Calculated properties

Within r2SCAN with HSE06's shift, a-Ge$_{21}$As$_{29}$Se$_{50}$ (remark: a learned potential made the glass) is found to have a refractive index at 1550 nm of 2.836.
amorphous 88.7SiO$_{2}$·8.2SrO·3.1Al$_{2}$O$_{3}$ was studied in r2SCAN+rVV10 (remark: a learned potential made the glass; the cells have voids), where its electronic dielectric constant equals 2.30 and its static dielectric constant equals 5.28.
amorphous Fe50Sn50 was studied in r2SCAN (remark: a learned potential made the glass; the alloy has partly unmixed), where its density equals 7.47 g/cm³.
amorphous 30.8Al$_{2}$O$_{3}$·46.2SnO$_{2}$·15.4In$_{2}$O$_{3}$·7.7Ga$_{2}$O$_{3}$ was studied in r2SCAN+rVV10 (remark: a learned potential made the glass), where its mean Born charge (Al) equals 2.89 e, its mean Born charge (Ga) equals 2.98 e, its mean Born charge (In) equals 3.29 e, its mean Born charge (O) equals -2.00 e and its mean Born charge (Sn) equals 3.97 e.
Within r2SCAN+rVV10, amorphous 47.1In$_{2}$O$_{3}$·27.9HfO$_{2}$·25SiO$_{2}$ (remark: a learned potential made the glass; this method failed its lab check; its conductivities tend to be low) is found to have a Allen-Feldman thermal conductivity (100 K) of 0.398 W/(m K), a Allen-Feldman thermal conductivity (150 K) of 0.518 W/(m K), a Allen-Feldman thermal conductivity (200 K) of 0.600 W/(m K), a Allen-Feldman thermal conductivity (250 K) of 0.657 W/(m K), a Allen-Feldman thermal conductivity (400 K) of 0.747 W/(m K) and a Allen-Feldman thermal conductivity (500 K) of 0.774 W/(m K).
Within r2SCAN+rVV10, amorphous Hf54Si46 oxynitride with 50% N (remark: a learned potential made the glass; this method failed its lab check; its conductivities tend to be low) is found to have a Allen-Feldman thermal conductivity at 300 K of 0.689 W/(m K) and a thermal diffusivity at 300 K of 0.305 mm²/s.
amorphous 59.9SiO$_{2}$·19.8Al$_{2}$O$_{3}$·20.4CaO was studied in r2SCAN+rVV10 (remark: a learned potential made the glass), where its density equals 2.664 g/cm³, its Young's modulus equals 83.349 GPa, its mean coordination of the cations equals 4.470, its mean bond length equals 1.871 Å and its formation energy equals -3.127 eV/atom.
amorphous C35B30N24Si11 at 2.765 g/cm³ was studied in r2SCAN+rVV10 (remark: a learned potential made the glass), where its pressure equals 4.8 GPa.
Within r2SCAN+rVV10, amorphous 58SiO$_{2}$·33ZnO·9SrO (remark: a learned potential made the glass) is found to have a harmonic heat capacity (100 K) of 0.255 J/(g K), a harmonic heat capacity (150 K) of 0.371 J/(g K), a harmonic heat capacity (200 K) of 0.464 J/(g K), a harmonic heat capacity (250 K) of 0.539 J/(g K), a harmonic heat capacity (300 K) of 0.600 J/(g K) and a harmonic heat capacity (400 K) of 0.689 J/(g K).
Within r2SCAN+rVV10, amorphous Si81Mg19 oxynitride with 9% N (remark: a learned potential made the glass) is found to have a density of 2.55 g/cm³.
a-(HfO$_{2}$)$_{0.85}$(ZrO$_{2}$)$_{0.15}$ was studied in r2SCAN+rVV10 (remark: a learned potential made the glass), where its harmonic heat capacity (500 K) equals 0.339 J/(g K) and its harmonic heat capacity (600 K) equals 0.350 J/(g K).
a-Ge$_{32}$Se$_{43}$S$_{25}$ was studied in r2SCAN+rVV10 (remark: a learned potential made the glass; this method failed its lab check; its conductivities tend to be low), where its Allen-Feldman thermal conductivity (100 K) equals 0.132 W/(m K), its Allen-Feldman thermal conductivity (150 K) equals 0.143 W/(m K), its Allen-Feldman thermal conductivity (200 K) equals 0.149 W/(m K), its Allen-Feldman thermal conductivity (250 K) equals 0.152 W/(m K), its Allen-Feldman thermal conductivity (400 K) equals 0.155 W/(m K) and its Allen-Feldman thermal conductivity (500 K) equals 0.156 W/(m K).
a-Ge$_{17}$Sb$_{18}$Te$_{65}$ was studied in r2SCAN+rVV10 (remark: a learned potential made the glass), where its electronic dielectric constant equals 19.2 and its static dielectric constant equals 46.0.
Within r2SCAN+rVV10, amorphous La59Hf31Zr5Te5 oxide (remark: a learned potential made the glass; this method failed its lab check; its conductivities tend to be low) is found to have a Allen-Feldman thermal conductivity at 300 K of 0.725 W/(m K) and a thermal diffusivity at 300 K of 0.328 mm²/s.
Within HSE06, the nitrogen interstitial (N$_\text{i}$) in a-InGaZnO$_4$ (⟨…⟩ over sites) (remark: this method missed its lab check; a learned potential made the glass; only 1 of 6 sites gave a value) is found to have a vertical level above valence band (charge +1 to 0) of 3.13 eV, a vertical level below conduction band (charge +1 to 0) of -0.36 eV, a vertical level above valence band (charge 0 to -1) of 3.75 eV and a vertical level below conduction band (charge 0 to -1) of -1.13 eV.
Within r2SCAN+rVV10, amorphous Ge6Te77S17 (remark: a learned potential made the glass; the alloy has partly unmixed) is found to have a density of 5.19 g/cm³.
amorphous 52.9SiO$_{2}$·25.7Al$_{2}$O$_{3}$·21.3Y$_{2}$O$_{3}$ was studied in r2SCAN+rVV10 (remark: a learned potential made the glass; this method failed its lab check; its conductivities tend to be low), where its Allen-Feldman thermal conductivity at 300 K equals 0.893 W/(m K) and its thermal diffusivity at 300 K equals 0.412 mm²/s.
Within r2SCAN+rVV10, a-As$_{31}$Te$_{11}$Se$_{58}$ (remark: a learned potential made the glass; this method failed its lab check; its conductivities tend to be low) is found to have a Allen-Feldman thermal conductivity (100 K) of 0.131 W/(m K), a Allen-Feldman thermal conductivity (150 K) of 0.139 W/(m K), a Allen-Feldman thermal conductivity (200 K) of 0.142 W/(m K), a Allen-Feldman thermal conductivity (250 K) of 0.143 W/(m K), a Allen-Feldman thermal conductivity (400 K) of 0.145 W/(m K) and a Allen-Feldman thermal conductivity (500 K) of 0.146 W/(m K).
Within r2SCAN+rVV10, a-Hf$_{0.88}$Al$_{0.12}$O$_{0.95}$N$_{0.66}$ (remark: a learned potential made the glass; this method failed its lab check; its conductivities tend to be low) is found to have a Allen-Feldman thermal conductivity (100 K) of 0.396 W/(m K), a Allen-Feldman thermal conductivity (150 K) of 0.540 W/(m K), a Allen-Feldman thermal conductivity (200 K) of 0.654 W/(m K), a Allen-Feldman thermal conductivity (250 K) of 0.740 W/(m K), a Allen-Feldman thermal conductivity (400 K) of 0.883 W/(m K) and a Allen-Feldman thermal conductivity (500 K) of 0.929 W/(m K).
amorphous Ti74Nb20Si6 oxide was studied in r2SCAN+rVV10 (remark: a learned potential made the glass), where its harmonic heat capacity (100 K) equals 0.228 J/(g K), its harmonic heat capacity (150 K) equals 0.367 J/(g K), its harmonic heat capacity (200 K) equals 0.477 J/(g K), its harmonic heat capacity (250 K) equals 0.561 J/(g K), its harmonic heat capacity (300 K) equals 0.624 J/(g K) and its harmonic heat capacity (400 K) equals 0.707 J/(g K).
Within r2SCAN, amorphous Al51B49 oxide (remark: a learned potential made the glass) is found to have a static dielectric constant of 6.058.
Within HSE06, a-As$_{56}$Te$_{44}$ (remark: a learned potential made the glass) is found to have a theoretical gap without tail states of 1.390 eV.
Within r2SCAN+rVV10, amorphous 90.7SiO$_{2}$·9.3Li$_{2}$O (remark: a learned potential made the glass) is found to have a harmonic heat capacity (100 K) of 0.280 J/(g K), a harmonic heat capacity (150 K) of 0.443 J/(g K), a harmonic heat capacity (200 K) of 0.579 J/(g K), a harmonic heat capacity (250 K) of 0.693 J/(g K), a harmonic heat capacity (300 K) of 0.788 J/(g K) and a harmonic heat capacity (400 K) of 0.932 J/(g K).
a-(HfO$_{2}$)$_{0.81}$(SiO$_{2}$)$_{0.1}$(ZrO$_{2}$)$_{0.09}$ was studied in r2SCAN+rVV10 (remark: a learned potential made the glass), where its density equals 8.51 g/cm³.